Simulation summary

Crystal & System & Method & Remark & Result \\
\hline
methylated amorphous SiO$_{2}$ with 2.8 Si-CH$_{3}$/nm² and 1.4 OH/nm² (model of SiOCH) & inhibitor layer of CF3COOH (bound by CF3COOH + OH* → C2O2F3* + H2O), in-plane cell area 1.45 nm² & optB88-vdW//r²SCAN+rVV10 & r2SCAN+rVV10 missed its lab check on layers' densities and losses; another form might fill its gaps; one patch of a glass that a learned potential made; the slab may have a lower form; this layer may not form & coverage at saturation, defined by site exhaustion or by further molecules gaining over 0.5 eV less than the first 0.7 molecules per nm² \\
clean (110) surface of molybdenum & inhibitor layer of chlorotrimethylsilane (bound by SiMe3Cl → SiC3H9* + Cl*), in-plane cell area 1.54 nm² & optB88-vdW//r²SCAN+rVV10 & r2SCAN+rVV10 missed its lab check on layers' densities and losses; its electronic state is in doubt & coverage at saturation, defined by site exhaustion or by further molecules gaining over 0.7 eV less than the first 2.0 molecules per nm² \\
clean, unfunctionalized surface of amorphous Al$_{2}$O$_{3}$ & inhibitor layer of aniline (bound by aniline → C6H6N* + H*), in-plane cell area 1.11 nm² & rev-vdW-DF2//r²SCAN+rVV10 & r2SCAN+rVV10 missed its lab check on layers' densities and losses; one patch of a glass that a learned potential made & coverage at saturation, defined by site exhaustion or by further molecules gaining over 0.7 eV less than the first 2.7 molecules per nm² \\
clean (111) surface of copper & inhibitor layer of N,N-dimethylaniline (bound by PhNMe2 → C8H10N* + ½ H2), in-plane cell area 1.48 nm² & optB88-vdW//r²SCAN+rVV10 & r2SCAN+rVV10 missed its lab check on layers' densities and losses; the full layer is unfavourable at 200 °C and 100 Pa; this layer may not form & coverage at saturation, defined by site exhaustion or by further molecules gaining over 0.5 eV less than the first 2.7 molecules per nm² \\